crystal  case  method  remark  result
amorphous In-Ga-Zn oxide (In:Ga:Zn = 3:1:1)  In atom (neighbours O at 2.06, 2.13, 2.16, 2.19 and 2.22 Å; nearest metal In at 3.22 Å; 2.58 Å from the defect) at an O vacancy holding one H (charge 0; as H on metal; the missing O was bonded to 4 In; nearest metals In at 2.1 Å, In at 2.1 Å, In at 2.6 Å, In at 2.6 Å and In at 2.9 Å)  LAK on r2SCAN geometries  a learned potential made the glass; it may ionize in a larger cell; this form is never the stable one in HSE06  s-orbital spin population in the atom's PAW sphere 0.007 electrons; atomic p spin population (PAW sphere) 0.007 electrons; d contribution to the atomic spin moment inside the PAW sphere 0.006 electrons
amorphous oxide of Ga and Zn in the atomic ratio 5:1  O atom (neighbours Ga at 1.86 Å (which has 4 O), Ga at 1.89 Å (3 O), Ga at 1.90 Å (4 O); 2.96 Å from the defect) at an O vacancy (charge +1; the missing O was bonded to 2 Ga and 2 Zn; nearest metals Ga at 1.8 Å, Zn at 2.0 Å, Zn at 2.2 Å, Ga at 2.3 Å and Ga at 3.2 Å)  HSE06 on r2SCAN geometries  a learned potential made the glass; this form is never the stable one in HSE06  s-orbital spin population in the atom's PAW sphere 0.008 electrons; atomic p spin population (PAW sphere) 0.040 electrons
amorphous InGaZnO4 of low density (5.24 g/cm³)  H atom (neighbours Zn at 1.69 Å (which has 4 O), In at 2.18 Å (5 O); nearest O at 2.27 and 2.44 Å) with the most spin in its sphere at interstitial H (charge 0; as H on metal; nearest metals Zn at 1.7 Å, In at 2.2 Å, Zn at 2.5 Å, Ga at 2.8 Å and In at 3.1 Å)  LAK on r2SCAN geometries  a learned potential made the glass; the structure isn't a minimum in HSE06; this form is never the stable one in HSE06  s-orbital spin population in the atom's PAW sphere 0.180 electrons
amorphous oxide of In and Ga in the atomic ratio 1:5  In atom (neighbours O at 2.06, 2.15, 2.18 and 2.24 Å; nearest metal Ga at 3.04 Å; 3.74 Å from the defect) with the most spin in its sphere at an O vacancy holding one H (charge 0; as H on metal; the missing O was bonded to 3 Ga; nearest metals Ga at 1.8 Å, Ga at 2.1 Å, Ga at 2.3 Å, Ga at 3.2 Å and Ga at 3.3 Å)  LAK on r2SCAN geometries  a learned potential made the glass; it may ionize in a larger cell; this form is never the stable one in HSE06  s-orbital spin population in the atom's PAW sphere 0.092 electrons; atomic p spin population (PAW sphere) 0.056 electrons; d contribution to the atomic spin moment inside the PAW sphere 0.011 electrons
amorphous In-Zn oxide (In:Zn = 1:3)  In atom (neighbours O at 2.07, 2.10, 2.21, 2.21 and 2.27 Å; nearest metal Zn at 3.37 Å; 4.42 Å from the defect) at an O vacancy (charge +1; the missing O was bonded to 2 In and 2 Zn; nearest metals In at 1.8 Å, In at 2.3 Å, Zn at 2.5 Å, Zn at 2.9 Å and Zn at 2.9 Å)  LAK on r2SCAN geometries  a learned potential made the glass; it may ionize in a larger cell; this form is never the stable one in HSE06  s-orbital spin population in the atom's PAW sphere 0.002 electrons; atomic p spin population (PAW sphere) 0.000 electrons; d contribution to the atomic spin moment inside the PAW sphere 0.000 electrons
amorphous oxide of Ga and Zn in the atomic ratio 2:1  O atom (neighbours Ga at 1.84 Å (which has 4 O), Zn at 1.91 Å (4 O), Zn at 1.99 Å (5 O); 2.96 Å from the defect) at an O vacancy holding one H (charge 0; as H on metal; the missing O was bonded to 3 Ga; nearest metals Ga at 1.5 Å, Ga at 2.0 Å, Ga at 2.7 Å, Zn at 2.8 Å and Zn at 3.4 Å)  LAK on r2SCAN geometries  a learned potential made the glass; this form is never the stable one in HSE06  s-orbital spin population in the atom's PAW sphere 0.007 electrons; atomic p spin population (PAW sphere) 0.080 electrons
amorphous oxide of Ga and Zn in the atomic ratio 1:1  O atom (neighbours Ga at 1.83 Å (which has 4 O), Ga at 1.94 Å (4 O), Zn at 2.05 Å (4 O); 2.64 Å from the defect) at an O vacancy (charge +1; the missing O was bonded to 2 Ga and 1 Zn; nearest metals Ga at 1.6 Å, Ga at 1.8 Å, Zn at 2.5 Å, Ga at 3.0 Å and Zn at 3.3 Å)  HSE06 on r2SCAN geometries  a learned potential made the glass; this form is never the stable one in HSE06  s-orbital spin population in the atom's PAW sphere 0.011 electrons; atomic p spin population (PAW sphere) 0.114 electrons
amorphous 3:1:2 indium-gallium-zinc oxide  O atom (neighbours Zn at 1.93 Å (which has 5 O), Zn at 1.97 Å (4 O), In at 2.13 Å (5 O), In at 2.17 Å (6 O); 2.39 Å from the defect) at interstitial H (charge 0; as H on metal; nearest metals Zn at 1.7 Å, In at 1.9 Å, In at 2.8 Å, Zn at 2.9 Å and Zn at 3.0 Å)  r²SCAN  a learned potential made the glass; the structure isn't a minimum in HSE06; this form is never the stable one in HSE06  s-orbital spin population in the atom's PAW sphere 0.003 electrons; atomic p spin population (PAW sphere) 0.110 electrons